DFT results

DFT-r2SCAN gives K4IrO4 in C2/m a principal EFG component Vzz at the Ir site of 55.1 ×10²¹ V/m², a (Vxx − Vyy)/Vzz at the Ir site of 0.01, an abs(CQ) for Ir of 1088 MHz and a frequency of the uppermost Ir NQR line of 544 MHz.
DFT-r2SCAN gives IrCa₂Li₃O₆ in No. 12 a principal EFG component Vzz at the Ir site of 19.8 ×10²¹ V/m² and a (Vxx − Vyy)/Vzz at the Ir site of 0.23.